Computed values

With r²SCAN, we obtain for a (001)-oriented surface of Ca$_{3}$RhCu intermetallic in Pmmn (12.9 Å thick layer) an electron work function of 3.23 eV.
Calculations on a (110) thin film of CoGaGe (cobalt gallium germanide) (around 10 Å in thickness, indices relative to the ordered structure's axes, outermost Co exchanged for Fe) with r²SCAN (remark: doubtful) yield an electron work function of 4.63 eV.
With r²SCAN+SOC, we obtain for the (100) surface of LaRhGa3 in I4mm (6.4 Å film) an electron work function of 3.91 eV.
Calculations on a (010)-oriented surface of orthorhombic NiGe (6.9 Å thick layer) with GGA-PBEsol yield an electron work function of 4.66 eV.
Calculations on a (110)-oriented surface of Ti$_{2}$NbIn intermetallic in P4/mmm (7.1 Å thick layer) with r²SCAN yield an electron work function of 4.41 eV.
Calculations on a (100)-oriented surface of Fe$_{5}$Ni$_{7}$ intermetallic in C2/m (5.3 Å thick layer) with r²SCAN yield an electron work function of 4.60 eV.
Calculations on a (10$\bar{1}$0)-oriented surface of Fe$_{6}$SiGe$_{2}$ in P$\bar{6}$2m (5.6 Å thick layer) with PBEsol+SOC yield an electron work function of 4.74 eV.
With BLYP, we obtain for a (101)-oriented surface of Ti$_{4}$IrCo intermetallic in P4/mmm (11.5 Å thick layer) an electron work function of 2.34 eV.
With r²SCAN, we obtain for a (110)-oriented surface of IrRhZnAl intermetallic in F$\bar{4}$3m (6.3 Å thick layer) an electron work function of 4.85 eV.
Calculations on a (100)-oriented surface of Au$_{8}$Ga$_{3}$Sn$_{2}$ intermetallic in C2/m (20.0 Å thick layer) with r²SCAN yield an electron work function of 4.52 eV.
Calculations on a (311)-oriented surface of alpha′-Ag$_{3}$In (7.5 Å thick layer) with GGA-PBEsol yield an electron work function of 4.36 eV.
With r²SCAN+D3(BJ)-ATM+SOC, we obtain for a (100)-oriented surface of Y$_{5}$Bi$_{4}$Se (yttrium bismuth selenide) in I4/m (14.5 Å thick layer) an electron work function of 3.51 eV.
With DFT-LDA, we obtain for a (010)-oriented surface of V$_{3}$Cr intermetallic in Immm (8.3 Å thick layer) an electron work function of 4.93 eV.
With HISS, we obtain for a (110)-oriented surface of La$_{3}$GaO (lanthanum gallium oxide) in C2/m (12.4 Å thick layer) an electron work function of 2.32 eV.
Calculations on a (101)-oriented surface of Sc$_{3}$Au$_{2}$Cu intermetallic in P4/mmm (9.4 Å thick layer) with r²SCAN+SOC yield an electron work function of 3.62 eV.
Calculations on the (010) surface of NbWAl6 in C2/m (9.7 Å film) with GGA-PBEsol yield an electron work function of 4.44 eV.
Calculations on a (110)-oriented surface of Sc$_{4}$ZrRh$_{5}$ intermetallic in P4/mmm (9.1 Å thick layer) with GGA-PBEsol yield an electron work function of 4.08 eV.
Calculations on a (001)-oriented surface of TiV intermetallic in P4/nmm (19.3 Å thick layer) with DFT-LDA yield an electron work function of 3.72 eV.
Calculations on a (100)-oriented surface of Ti$_{4}$TaN$_{4}$ (titanium tantalum nitride) in I4/m (10.0 Å thick layer) with r²SCAN yield an electron work function of 2.89 eV.
Calculations on the (010) surface of In6Ga2Bi in C2/m (4.7 Å film) with r²SCAN yield an electron work function of 3.91 eV.
Calculations on a (101) thin film of LaRu$_{2}$Sb$_{2}$ (lanthanum ruthenium antimonide) (~8 Å thick, indexed on the ordered crystal's axes) with HSE yield an electron work function of 4.53 eV.
With HSE, we obtain for a (100) thin film of CaIrP (calcium iridium phosphide) (around 8 Å in thickness, indices relative to the ordered structure's axes, outermost Ca exchanged for La) an electron work function of 2.91 eV.
With r²SCAN, we obtain for a (10$\bar{1}$0)-oriented surface of ScNi$_{2}$Sb (scandium nickel antimonide) in P6$_{3}$/mmc (10.9 Å thick layer) an electron work function of 3.49 eV.
Calculations on the (100) surface of Sr3As2 in Immm (6.8 Å film) with HSE (remark: doubtful) yield an electron work function of 3.18 eV.